Calculated properties

| Compound | Symmetry | System | Method | Lowest zone-centre optic phonon frequency in PBEsol (negative values denote imaginary modes) [cm⁻¹] | Highest Γ-point phonon frequency without LO-TO splitting (PBEsol) [cm⁻¹] | Lowest cell-doubling zone-boundary phonon frequency from PBEsol (imaginary frequencies given as negative) [cm⁻¹] | PBEsol minimum phonon frequency ω_min (negative if imaginary, otherwise set to 0) [cm⁻¹] | PBEsol highest phonon frequency ω_max [cm⁻¹] | Average phonon frequency (PBEsol) [cm⁻¹] |
|---|---|---|---|---|---|---|---|---|---|
| Cu3TeS3Br | R3m, rhombohedral | element: Cu | PBEsol, harmonic | 64 | 341 | 33 | 0 | 352 | 165 |